Computed values

PET-OMat, Reuss's bound at 300 K (on a structure that the potential relaxed and DFT didn't) run on orthorhombic Y2CoCH2 in Immm, No. 71 finished: bulk modulus in the Reuss approximation at room temperature computed with a machine-learned force field = 93 GPa